Computed values

| crystal | space group | system | method | remark | work function Φ [eV] |
|---|---|---|---|---|---|
| In3Se | R-3m | (11-20) surface, 5.9 Å film | r²SCAN | doubtful | 3.9 |
| Cu1 Fe2 Zr3(101) surface | P4/mmm, #123 | 8.9 Å thick | WC | - | 3.8 |
| Pt1 S4 Se2 Ta2 | - | Br-on-Se substitution in a sheet, 1 of 10 replaced | HSE | doubtful | 5.3 |
| YGe3 | Cmcm | (110) surface, 11.8 Å film | HISS | - | 3.1 |